With LDA, we obtain for ordered InAsS$_{0.5}$Te$_{2.5}$ (space group R3m, rhombohedral) a lowest Γ-point phonon frequency excluding acoustic modes (imaginary reported as negative) of 22.00 cm⁻¹.

Calculations on RuZn$_2$Ge (ruthenium zinc germanide) (space group P6$_3$/mmc, hexagonal) with PBEsol yield a lowest Γ-point phonon frequency excluding acoustic modes (imaginary reported as negative) of 72.69 cm⁻¹.

With r2SCAN, we obtain for Ag2RuBr6 (space group Fm-3m) (remark: not the ground state) a lowest Γ-point phonon frequency excluding acoustic modes (imaginary reported as negative) of -136.6 cm⁻¹.

With PBEsol+SOC, we obtain for TaRh intermetallic (space group Pmma, orthorhombic) a lowest Γ-point phonon frequency excluding acoustic modes (imaginary reported as negative) of 27.27 cm⁻¹.

Calculations on LaIrGe2Sn (space group I4mm) with r2SCAN yield a lowest Γ-point phonon frequency excluding acoustic modes (imaginary reported as negative) of 75.17 cm⁻¹.

Calculations on IBrCl$_2$ (space group P-1, triclinic) (under 2 GPa) with rVV10 yield a lowest Γ-point phonon frequency excluding acoustic modes (imaginary reported as negative) of 48.84 cm⁻¹.

Calculations on Mo$_2$LaSi$_2$C (space group P4/mmm, tetragonal) (+1.6% [110] uniaxial strain) with PBEsol yield a lowest Γ-point phonon frequency excluding acoustic modes (imaginary reported as negative) of 120.5 cm⁻¹.

With r2SCAN+rVV10, we obtain for ordered W$_{0.25}$Mo$_{0.75}$S$_{1.5}$Te$_{0.5}$ (space group P3m1, trigonal) ((0001) biaxial strain, ε$_∥$ = +2.4%, ε$_⊥$ = 0) a lowest Γ-point phonon frequency excluding acoustic modes (imaginary reported as negative) of 16.04 cm⁻¹.

With PBEsol, we obtain for K$_2$GeF$_6$ (space group Fm-3m, cubic) a lowest Γ-point phonon frequency excluding acoustic modes (imaginary reported as negative) of 23.91 cm⁻¹.

Calculations on AgTaNbMo3 (space group Cmm2) with PBEsol yield a lowest Γ-point phonon frequency excluding acoustic modes (imaginary reported as negative) of 23.86 cm⁻¹, an EPC constant λ of 0.949 and an average distance an electron travels between collisions at room temperature of 5.096 nm.

Calculations on Zn6SeSTe4 (space group No. 23) (-1.6% biaxial strain parallel to (010)) with Stillinger-Weber (force field) (remark: doubtful: it relaxed to a cell whose proportions differ from the given one's by over 8%) yield a lowest Γ-point phonon frequency excluding acoustic modes (imaginary reported as negative) of 47.93 cm⁻¹.

With HISS, we obtain for BeSiP2 (space group Pna21) a lowest Γ-point phonon frequency excluding acoustic modes (imaginary reported as negative) of 143.8 cm⁻¹.

With r2SCAN, we obtain for AgGa$_3$ intermetallic (space group P4/mmm, tetragonal) a lowest Γ-point phonon frequency excluding acoustic modes (imaginary reported as negative) of -30.60 cm⁻¹.

Calculations on ordered NaInSi$_{0.5}$Ge$_{1.5}$O$_6$ (space group P1, triclinic) with SevenNet-0 (machine-learned potential) yield a lowest Γ-point phonon frequency excluding acoustic modes (imaginary reported as negative) of 77.29 cm⁻¹.

With PET-OMat-S (machine-learned potential), we obtain for In$_2$GeSTe$_2$ (space group P3m1, trigonal) a lowest Γ-point phonon frequency excluding acoustic modes (imaginary reported as negative) of 47.71 cm⁻¹.

With HSE06, we obtain for FrCs$_3$I$_4$ (francium cesium iodide) (space group Cmmm, orthorhombic) a lowest Γ-point phonon frequency excluding acoustic modes (imaginary reported as negative) of 19.72 cm⁻¹.

Calculations on ordered Sr$_{0.5}$Ca$_{0.5}$GeSe$_2$ (space group P2/m, monoclinic) (+1.2% equibiaxial strain in (001)) with r2SCAN yield a lowest Γ-point phonon frequency excluding acoustic modes (imaginary reported as negative) of -66.54 cm⁻¹, a mean high-frequency relative permittivity of 9.244 and a static refractive index n(0) averaged over directions of 3.041.

With PBEsol, we obtain for ordered SnSe$_{1.5}$S$_{0.5}$ (space group Fmm2, orthorhombic) a lowest Γ-point phonon frequency excluding acoustic modes (imaginary reported as negative) of -69.67 cm⁻¹.

With MACE-MPA-0 (machine-learned potential), we obtain for BiGa$_2$Rh$_4$Nb$_4$Sb (space group I-4, tetragonal) (constrained to the Nb$_4$Co$_4$Ga$_2$BiSb lattice) a lowest Γ-point phonon frequency excluding acoustic modes (imaginary reported as negative) of 113.8 cm⁻¹.

With PBEsol, we obtain for KRbPdO2 (space group C2/m) a lowest Γ-point phonon frequency excluding acoustic modes (imaginary reported as negative) of 74.00 cm⁻¹.

Calculations on InAl$_5$As$_6$ (indium aluminum arsenide) (space group P3m1, trigonal) with r2SCAN yield a lowest Γ-point phonon frequency excluding acoustic modes (imaginary reported as negative) of 38.38 cm⁻¹, a κ$_l$,avg (300 K) of 32.53 W m-1 K-1, a κ$_{ph}$(300 K) perpendicular to the c axis of 41.55 W m-1 K-1 and a direction-averaged lattice contribution to the thermal conductivity at room temperature with every element isotopically pure of 32.55 W m-1 K-1.

Calculations on open-framework Si (Si24) (space group Cmcm, orthorhombic) with PBEsol yield a lowest Γ-point phonon frequency excluding acoustic modes (imaginary reported as negative) of 54.58 cm⁻¹.

Calculations on MgHgZnS$_3$ (magnesium mercury zinc sulfide) (space group Pmm2, orthorhombic) with PET-OMat-S (machine-learned potential) yield a lowest Γ-point phonon frequency excluding acoustic modes (imaginary reported as negative) of 25.81 cm⁻¹, a κ$_l$,avg (300 K) of 2.607 W m-1 K-1 and a direction-averaged lattice contribution to the thermal conductivity at room temperature with every element isotopically pure of 2.680 W m-1 K-1.

With r2SCAN, we obtain for ZrPd$_2$Au intermetallic (space group I4/mmm, tetragonal) a lowest Γ-point phonon frequency excluding acoustic modes (imaginary reported as negative) of 119.3 cm⁻¹.